First-principles data

SiH3SiHSiH3(ads) on Mo3Si(110) with Si termination / RPBE//rev-vdW-DF2 (remark: the same calculation in rev-vdW-DF2 missed its lab check; an adsorbate has partly split) / formation energy w.r.t. SiH4(g) + H2(g) -1.09 eV
gas-phase dissociative electron attachment e⁻ + SnMeF → SnMe⁻ + F / B2GP-PLYP-D3(BJ)//ωB97X-D3(BJ) (remark: not checked against measurements) / 0 K thermochemical limit for the reaction 4.22 eV
alpha-Al2O3 [R-3c], interstitial Ru, net spin 1 μB at charge +1 and 2 μB at charge 0 / hybrid DFT (HSE06) (remark: the spin is unsure) / (+/0) CTL above the VBM 6.22 eV / (+/0) CTL below the CBM 1.90 eV
TiI4* → TiI3* + I* on the Si/Ti-terminated C54-TiSi2(131) surface (lattice parameters a < b < c) / harmonic transition-state theory on RPBE//rev-vdW-DF2 (remark: the saddle has no imaginary mode on a rigid slab; it probably has a faster way to split) / log10(kf/s⁻¹) at 200 °C 12.6 / log10(kf/s⁻¹) at 300 °C 12.6 / log10(kf/s⁻¹) at 400 °C 12.6 / log10 kb (s⁻¹ per site, unit coverages) at 300 °C 4.8 / log₁₀ of the surface reaction probability per collision from the gas phase at 300 °C 0.0
Mg-for-Ti substitution complexed with V_O at a tetragonal BaTiO3 180° DW (wall plane (100)), with a and b clamped to SrTiO3, charge 0, defect at (0.5, 0.5, 0.5) and (0.5, 0.5, 0) of the non-polar parent's cell, one defect per 65 Å² of wall / r2SCAN on r2SCAN+rVV10 geometries (remark: not checked against measurements; the defect partly reverses its neighbours) / defect–wall interaction energy, with attraction counted as positive 0.028 eV / absolute energy difference between the two domains 0.032 eV
dissociative electron capture by gaseous CHFClBr to give CHFBr⁻ and atomic chlorine / CCSD(T)//ωB97X-D3(BJ) (remark: not checked against measurements) / 0 K thermochemical limit for the reaction 2.03 eV
N-for-O substitution in amorphous In-Ga oxide with 2 In to every 1 Ga, averaged across sites / HSE06 (relaxed in HSE06) (remark: a learned potential made the glass; not checked against measurements, and a related check on crystals missed; the RPA puts such levels lower in energy) / (+/-) CTL below the CBM 0.57 eV
D022 niobium trialuminide / RPBE//rev-vdW-DF2 / formation enthalpy -0.42 eV per atom
a-Si3N4 with 4.3 NH2/nm² and 4.3 NH/nm², reaction N-H* + TiBr4 → N-TiBr3* + HBr, surface cell area 1.16 nm² / rev-vdW-DF2//r2SCAN+rVV10 (remark: not checked against measurements; its edge-sharing tetrahedra may be unusually reactive; one patch of a glass that a learned potential made; the slab has a lower form) / reaction energy including product desorption, relative to the separated reactants -0.25 eV
gaseous AlC6Cl2H11O in the saturated vapor over solid Al2(C6H11O)2Cl4 (C6H11O has SMILES [O-]C1CCCCC1), molecular crystal, space group P-1, 1 formula unit per primitive cell / PBE0-D4//rev-vdW-DF2 (remark: the same calculation in rev-vdW-DF2 missed its lab check on differences between like compounds; melting and decomposition are ignored; this method overstates metal-organics' vapor pressures, on average over tenfold) / molar fraction at a saturation vapour pressure of 1 Torr 6.5e-14
A15 Mo3Sn [Pm-3n] / TASK (remark: not checked against measurements) / total Fermi surface area, summed over both spins 31.2 Å⁻² / Fermi velocity averaged over the Fermi surface 6.12 ×10⁵ m/s / N(EF) 0.534 states/(eV atom)
*SiBrCl → *SiCl + *Br on t-MoSi2(112) (tetragonal phase, Si-terminated) / harmonic transition-state theory on rev-vdW-DF2 (remark: this method missed its lab check on barriers; the surface itself rearranges) / log10 kb (s⁻¹ per site, unit coverages) at 300 °C 8.1
the second intermediate in the aqueous cleavage of the Al-O bond of Al(OH)2(H2O)-OAl(OH)2(H2O) (a cluster model of Al2O3) by H2O2 (keeping its O-O bond), 3 further explicit waters, etchant at 1 mol/L, a path on which the metal first binds the new group; at this point: with the bond whole and a new group other than water on the metal / ωB97M-V/SMD//B3LYP-D4 / WBI of the Al–O bond to the leaving group 0.39 / IAO atomic charge at the Al centre 1.50 e / IAO atomic charge on the departing O atom -0.89 e
rutile-phase TiO2 containing 2 Al in place of Ti and 1 vacant O site per 8 formula units, lowest-energy arrangement considered, -2% biaxial epitaxial strain, (100) film, SG P1, axes as in ideal rutile / PBEsol on r2SCAN+rVV10 geometries (remark: not checked against measurements) / a-axis Born effective charge averaged over the O atoms -2.60 e / bb component of the Born effective charge tensor averaged over O sites -2.47 e / mean Z*cc(O) -3.03 e
AlN [P63mc], Fe on Al's site at the threading screw (c-type) dislocation, Burgers vector [0001], line along [0001], lowest core structure found, one defect per 10.0 Å of line / dielectric-dependent r2SCAN hybrid on r2SCAN geometries (remark: the same calculation in r2SCAN missed its lab check in Si) / defect–dislocation interaction energy at defect charge q = 0, with attraction counted as positive 1.04 eV
film of HfO2 on SiO2-covered Si(110), O atom (bonded to 2 Si at 1.60 to 1.69 Å with an angle of 140°; 3.3 Å from the defect's centre; 0.7 Å into the amorphous SiO2 from the Si/SiO2 interface at the channel's upper face) at a Si dangling bond (backed by three Si, a centre of the Pb family) (charge -1; 0.4 Å into the Si from the Si/SiO2 interface at the channel's upper face) in a stack / PBEsol ΔSCF on HSE06 geometries (remark: atoms' shifts narrowly missed their lab check; one small model of the interface) / O 1s BE shift vs. the mean BE inside defect-free a-SiO2 on the channel's top surface -0.80 eV / initial-state part of the O 1s shift (relative to the mean line inside the amorphous SiO2 on the channel's upper face without the defect) -0.19 eV / final-state (screening) part of the O 1s shift (relative to the mean line inside the amorphous SiO2 on the channel's upper face without the defect) -0.61 eV